Calculated properties

Calculations on Ir₄CuAl₅ (space group P4/mmm, #123) with r2SCAN+D3(BJ) yield an energy of formation of -0.90 eV per atom. With r2SCAN+SOC, we obtain for Pt6AuCu5 (space group Immm) (remark: doubtful: it includes the strain energy of another functional's geometry) an energy of formation of -0.10 eV per atom. Calculations on a two-dimensional structure of HfZr₂Se₂Te₄ (space group Cm, #8) (1 layer) with r2SCAN+D3(BJ) yield an energy of formation of -1.11 eV per atom. Calculations on TaNi2Al (space group Fm-3m) with SevenNet-l3i5 (machine-learned potential) yield an energy of formation of -0.48 eV per atom. With PET-OMat-S (machine-learned potential), we obtain for YIr₃AlB (space group P6₃/mmc, #194) an energy of formation of -0.57 eV per atom. Measurements on Ti8O15 (P-1) find a formation enthalpy of -7105 kJ/mol, or -3.2017 eV/atom (298 K). With SevenNet-0 (machine-learned potential), we obtain for Magnéli phase Ti₈O₁₅ an energy of formation of -3.06 eV per atom. Calculations on YScCu₂ (space group P4/mmm, #123) with DFT (LDA) (remark: doubtful: it includes the strain energy of another functional's geometry) yield an energy of formation of -0.18 eV per atom. With hybrid DFT (HSE06), we obtain for SrYSe₂F (space group P4/nmm, #129) (remark: doubtful: it includes the strain energy of another functional's geometry) an energy of formation of -2.70 eV per atom.